At the PET-OMat-S (machine-learned potential) level, monoclinic SnCd4S3Se2 [C2/m, no. 12] shows an arithmetic mean of the Voigt and Reuss shear moduli of 27.97 GPa, a Hill Young's modulus EH of 72.45 GPa, a Poisson's ratio (Voigt–Reuss–Hill average) of 0.295, a longitudinal wave speed cL in a polycrystal of 4.010 km s⁻¹, a polycrystalline shear wave velocity of 2.162 km s⁻¹ and a ΘD (elastic) of 253.3 K.
According to vdW-DF-C09, rhombohedral Hf5Al2C3 [R-3m, no. 166] has an atomic volume of 16 Å3/atom.
At the MS2 level, D019 WIr3 [P63/mmc] (+0.8% biaxial strain in the (11-20) plane) shows a DOS near EF (about ±0.2 eV) of 0.537 states/eV per atom.
According to Hartree-Fock, tetragonal EuCuSF [P4/nmm, no. 129] has a highest spin magnetic moment among all atomic sites of 6.806 μB.
According to rev-vdW-DF2, As [R-3m] has an average electron effective mass of 0.36 m_e.
At the MACE-MPA-0 (machine-learned potential) level, tetragonal Y5BSe4 [I4/m, no. 87] shows a C44 of 35.78 GPa, a Poisson's ratio (Voigt–Reuss–Hill average) of 0.241, a longitudinal wave speed cL in a polycrystal of 4.926 km s⁻¹, a polycrystalline shear wave velocity of 2.877 km s⁻¹ and a ΘD (elastic) of 332.5 K.
According to r2SCAN meta-GGA, tetragonal Cr2MoAu12 [I4/m, no. 87] has a DOS near EF (about ±0.4 eV) of 0.513 states/eV per atom, a spin polarization P close to the Fermi level of 43.87 % and a highest spin magnetic moment among all atomic sites of 3.880 μB.
At the DFT (PBEsol) level, hexagonal TiWAlC [P-6m2, no. 187] (uniaxial strain ∥ [1-100]: +1%) shows a DOS near EF (about ±0.2 eV) of 0.526 states/eV per atom, an energy difference ΔE with respect to the unstrained lattice of 1.121 meV/atom and a stress along the uniaxial loading direction (positive for tension) of 2.914 GPa.